Calculated properties

BEEF-vdW predicts that LiCa₂CuO₄ (space group P4/mmm) has a mean electron effective mass of 1.23 m_e.
DFT-r2SCAN gives A15 Mo₃Al a lattice constant a of 4.949 Å, a density of 8.624 g/cm³, a mean distance to the nearest neighbour of 2.548 Å and a mean distance from Al to its 12 nearest neighbours of 2.767 Å. When Mo3Al (Pm-3n) is measured, a = 4.95 Å (A15) and the density is 8.619 g/cm³ (X-ray).
M06-SX gives SnTe (space group P63/mmc) a computed band gap of 0.00 eV. Measurements on SnTe (rock salt) find a band gap of 0.18 eV (300 K, direct).
DFT-r2SCAN predicts that Zr₂WSi₂ (space group P4/mbm) has a density of states within about 0.4 eV of the Fermi level of 0.344 states/eV per atom.